Calculated properties

formula; space group; system; functional; remark; result; experiment
Al1 Y3; #221; -; LDA; -; volume 25 Å³/atom; -
GaBiTe2; R-3m; -; r²SCAN; -; "onset of strong absorption (10 per μm) 0.718 eV; reflectance at 589 nm 66.34 %; refractive index at 589 nm 3.997; extinction coefficient at 589 nm 4.747; refractive index at 193 nm 1.487; extinction coefficient at 193 nm 1.279"; -
Ag1 Pt1 Ru2; #47; -; optB88-vdW; -; "density of states within about 0.2 eV of the Fermi level 1.335 states/eV per atom; mean Fermi velocity 2.967 10⁵ m/s"; -
NaRbAu2; P4/mmm; -; HSE; doubtful: it includes the strain energy of another functional's geometry; formation energy -0.2 eV/atom; -
Ca1 Mg3 Se4; #8; at 3 GPa; evGW0@PBEsol; -; computed band gap 3.3 eV; -
Cd2 Hg2 S3 Se1; #5; -; HSE; -; computed band gap 1.0 eV; -
Br5 I1 Mg1 Th1; #8; -; r²SCAN+D3(BJ); -; "density 4.479 g/cm³; mean distance to the nearest neighbour 2.747 Å; lattice constant a 6.988 Å; lattice constant b 11.78 Å; lattice constant c 7.053 Å; β of the conventional cell 91.45 °"; -
Ba3 O7 Sn2; #65; -; r²SCAN; -; "lowest optical phonon at the zone centre (negative if imaginary) 28.01 cm⁻¹; mean electronic relative permittivity 4.087; long-wavelength refractive index (mean over directions) 2.022"; -
Be1 K3 P2 Rb1; #160; -; PET-OMat-S (machine-learned potential); -; formation energy -0.4 eV/atom; -
F6 In1 Sb1; #12; -; r²SCAN; doubtful; hole mass (harmonic mean over directions) 1.254 m_e; -
B1 BaO; -; -; AFQMC; -; bulk modulus 78 GPa; bulk modulus 74.06 GPa (298 K, isothermal)
A15 Zr3Sn; -; -; LAK; -; formation energy -0.3 eV/atom; -